solid Sn(C10H21N2)(hmds) (C10H21N2 has SMILES CC(C)(C)N=CC[N-]C(C)(C)C), disordered molecular crystal modeled as ordered, space group P-1, 2 formula units in the primitive cell
functional: r2SCAN-D4//rev-vdW-DF2
remark: the same calculation in rev-vdW-DF2 missed its lab check on differences between like compounds
sublimation energy excluding zero-point and thermal contributions: 118.3 kJ/mol
sublimation enthalpy at 298 K from the static energy with a −2RT correction: 113.3 kJ/mol
ΔE_disp (D4 part of the static sublimation energy): 82.1 kJ/mol

solid Hf(C5H5)2(Me)Cl, hypothetical molecular crystal isostructural with the Zr analogue, space group P21/c, 4 f.u. per primitive cell, ordered approximation to a disordered crystal
functional: r2SCAN-D4//rev-vdW-DF2
remark: the same calculation in rev-vdW-DF2 missed its lab check on differences between like compounds
sublimation energy excluding zero-point and thermal contributions: 89.2 kJ/mol
sublimation enthalpy at 298 K from the static energy with a −2RT correction: 84.2 kJ/mol
ΔE_disp (D4 part of the static sublimation energy): 50.4 kJ/mol

solid W(C4H6)3 (C4H6 has SMILES C=CC=C), hypothetical molecular crystal isostructural with the Mo analogue, space group P63/m, 2 f.u. per primitive cell, ordered approximation to a disordered crystal
functional: PBE0-D4//rev-vdW-DF2
remark: the same calculation in rev-vdW-DF2 missed its lab check on differences between like compounds
sublimation energy excluding zero-point and thermal contributions: 82.4 kJ/mol
subl. enthalpy (298 K): 77.6 kJ/mol
ΔE_disp (D4 part of the static sublimation energy): 95.8 kJ/mol

sublimation 1/2 Hf2(hmds)2(NMe2)4Cl2(s) → HfC10ClH30N3Si2(g), molecular crystal, space group C2/c, Z = 2 in the primitive cell
functional: PBE0-D4//rev-vdW-DF2
remark: the same calculation in rev-vdW-DF2 missed its lab check on differences between like compounds
sublimation energy excluding zero-point and thermal contributions: 102.4 kJ/mol
sublimation enthalpy at 298 K from the static energy with a −2RT correction: 97.5 kJ/mol

solid Cu(C7H11N2)2 (C7H11N2 has SMILES CC([NH-])=CC1=NCCC1), molecular crystal, space group P-1, Z = 2 in the primitive cell
functional: rev-vdW-DF2
remark: this method missed its lab check on differences between like compounds; this functional's sublimation energies depend on the pseudopotentials
sublimation energy excluding zero-point and thermal contributions: 144.8 kJ/mol
subl. enthalpy (298 K): 138.5 kJ/mol
negative of the intermolecular lattice energy: 153.1 kJ/mol
ΔE_intra (crystal conformation → relaxed gas-phase conformation): -8.3 kJ/mol

solid Sn(C10H18P2) (C10H18P2 has SMILES CC(C)(C)C1=PC(C(C)(C)C)=P1), molecular crystal, space group C2/c, 2 formula units per primitive cell
functional: r2SCAN+rVV10//rev-vdW-DF2
remark: the same calculation in rev-vdW-DF2 missed its lab check on differences between like compounds
sublimation energy excluding zero-point and thermal contributions: 107.4 kJ/mol
subl. enthalpy (298 K): 104.3 kJ/mol

Os(C5H5)2 in solid form, molecular crystal, space group Pnma, 4 formula units per primitive cell, hypothetical packing copied from the Ru analogue
functional: rev-vdW-DF2
remark: this method missed its lab check on differences between like compounds; this functional's sublimation energies depend on the pseudopotentials
sublimation energy excluding zero-point and thermal contributions: 94.3 kJ/mol
subl. enthalpy (298 K): 88.0 kJ/mol
negative of the intermolecular lattice energy: 94.9 kJ/mol
ΔE_intra (crystal conformation → relaxed gas-phase conformation): -0.6 kJ/mol

solid Al(py)Cl3, molecular solid in P21/c, primitive cell of 4 formula units, assumed to pack like the corresponding gallium compound
functional: PBE0-D4//rev-vdW-DF2
remark: the same calculation in rev-vdW-DF2 missed its lab check on differences between like compounds
sublimation energy excluding zero-point and thermal contributions: 114.6 kJ/mol
sublimation enthalpy at 298 K from the static energy with a −2RT correction: 109.7 kJ/mol
ΔE_disp (D4 part of the static sublimation energy): 84.1 kJ/mol